[r2SCAN] skutterudite CeFe4As12: bulk elastic modulus = 126 GPa
[r2SCAN+rVV10] CaLaNS (Pnma, no. 62): calculated E_g = 1.47 eV